DFT results

Formula  Space group  Case  Method  Remark  WF [eV]
Mn6Ge2P(10-10) surface  P-62m  10.9 Å slab  HSEsol  -  4.33
OsNaOCl4  C2/m  free-standing 2D crystal, 2 monolayers  HSE06+D3(BJ)  doubtful: this k-mesh is coarse for a metal  7.16
Y3PtIn5  P-62m  (10-10) surface, 19.2 Å film  PBEsol  -  3.70
GaCo2Fe(110) surface  Fm-3m  8.0 Å slab  r²SCAN  -  4.70
Fe4YGe2  -  (100)-oriented slab, ca. 7 Å thick, outermost germanium exchanged for lead  PBEsol  -  4.24
SnCu5(100) surface  Cmmm  7.6 Å slab  HSE06  -  4.36
AlPt8(100) surface  I4/mmm  16.5 Å slab  HSEsol  -  5.16
Cu2ScCaGe2(11-20) surface  P-3m1  4.2 Å slab  HSE06  -  3.69
VFeGa  -  (110) film, about 10 Å thick  optB88-vdW  -  4.61
CrPd4  I4/m  (001) surface, 5.8 Å film  r²SCAN  not the ground state  4.77
Al5Ni2(001) surface  C2/c  6.6 Å slab  PBEsol  -  4.45
ZrMgN2  -  (001)-oriented slab, thickness ≈ 11 Å, indexed as {11-20} in the underlying hexagonal cell, Cu substituted for the outermost Mg  r²SCAN  doubtful  3.32
ReTe2  -  (001) film, about 13 Å thick  LDA  -  4.80
AlAu5Mg4(110) surface  P4/mmm  9.2 Å slab  HSE06  -  4.26
InAg2(101) surface  I41/amd  8.2 Å slab  vdW-DF2  -  4.57
NbTa10(001) surface  C2/m  14.2 Å slab  HSE06  -  3.71
BiAgYb(10-10) surface  P63mc  8.3 Å slab  EV93  -  3.66
NiBaO2  -  (100)-oriented slab, ca. 14 Å thick, outermost oxygen exchanged for selenium  PBEsol  -  3.73
Ga2Co3Fe(101) surface  P4/mmm  10.8 Å slab  HISS  -  4.17
AlAu6La2(11-20) surface  P-3m1  12.5 Å slab  HSE06  -  4.20
Sn2In(001) surface  I4/mmm  7.4 Å slab  TM  -  4.02
Nb6C5N(10-10) surface  P-31m  4.6 Å slab  r²SCAN  -  4.04
AlIrLa(010) surface  Pnma  4.2 Å slab  PBEsol  -  2.40
Cu3Au5(110) surface  P4/mmm  4.0 Å slab  r²SCAN  -  5.14